PBEsol ΔSCF on r2SCAN+rVV10 geometries run on Ru(0001), with a quarter layer of O in hcp hollows (2×2), surface Ru atom (bonded to O and 9 Ru, and to Cl of the adsorbate; 1.1 Å below the adsorbate-free surface's top heavy atom) beside intact adsorbed TiCl4, coverage 0.99 per nm² (remark: its lab check passed, but had no case like this; partly dissociated, with a bond stretched by over 18%; at best metastable, as a reacted form is lower; a bond of the surface opens) finished: Ru 3d5/2 XPS peak position on a Fermi-referenced binding-energy scale calibrated with one measured line = 280.05 eV, Ru 3d5/2 core-level shift with respect to the substrate line = 0.06 eV
PBEsol ΔSCF on r2SCAN+rVV10 geometries run on pristine RuAl(110), surface Ru atom (bonded to 6 Al and 4 Ru, and to Cl of the adsorbate; 0.1 Å above the adsorbate-free surface's top heavy atom; one of 3 alike) beside reacted TaCl5 (split into Cl4Ta (on Al and Ru) and Cl (on Al and Ru)), at a coverage of 1.00/nm² (remark: its lab check passed, but had no case like this; its calibration, in a metal, may not carry over; other products may be lower) finished: Ru 3d5/2 XPS peak position on a Fermi-referenced binding-energy scale calibrated with one measured line = 278.71 eV